Calculated properties

| Compound | System | Method | Remark | net growth per cycle (GPC) of Ru at 100 °C [atoms/nm²] |
|---|---|---|---|---|
| thermal ALD of Ru on Ru(10-15) from Ru(dmpd)2, then O2 | doses: 10 Pa for 2 s then 100 Pa for 10 s, with 5 s purges, dmpd: 2,4-dimethylpentadienyl | a mean-field microkinetic model on r²SCAN+rVV10//rev-vdW-DF2 (worse than guessing on published processes) | this model missed its lab check; every site acts as a step edge in the model; the precursor already loosens a ligand as it lands; the model has no sink for the precursor's carbon, so any that stays limits growth; saturation is unsure, as dense layers rebuild the surface; no growth of Ru, with solid RuO2 favoured; that may be false, as this functional puts deposition too far uphill | 0.00 |